[DFT (PBE)] rhombohedral AlIn₃O₆ in R3: lowest zone-center optical phonon frequency (negative if imaginary) = 127.6 cm⁻¹
[DFT (PBE)] tetragonal bismuth oxytelluride in I4/mmm: density of states at the Fermi energy = 0.048 states/eV per atom
[r2SCAN meta-GGA] trigonal HgSe₄Zn₃ in P3m1, on the lattice of HgZn3S4: average distance from each atom to its closest neighbor = 2.360 Å, mean Se-site bond distance (CN = 4) = 2.397 Å
[PET-OMat-S (machine-learned potential)] orthorhombic Co₄HfNbSi₄ in Cmmm: Voigt–Reuss–Hill shear modulus = 97.87 GPa, Young's modulus (Voigt–Reuss–Hill average) = 251.0 GPa, ν (Hill average) = 0.282, vL (polycrystal) = 6.416 km s⁻¹, transverse acoustic velocity vT in polycrystalline form = 3.533 km s⁻¹, Debye temperature ΘD from the average sound velocity = 497.0 K